Calculations on the (10-10) face of Lu4IrCuZn2 (R-3m) (6.9 Å thick) with r2SCAN meta-GGA yield a density of states within about 0.2 eV of the Fermi level of 0.569 states/eV per atom.
Calculations on neutral carbon at an interstitial site in TiWAl6 (C2/m) (relative to the pure elements, supercell of 24 atoms) with DFT (PBE) yield a formation energy of 1.28 eV.
Calculations on a two-dimensional (2D) nanosheet of In2Ga4Se3S3 with PBEsol+D3(BJ) (remark: doubtful) yield an ionization energy of 6.04 eV.
Calculations on the (010) face of Ga2Al3P5 (Cm) (5.8 Å thick) with DFT (PBEsol) yield a surface energy of 1.00 J/m².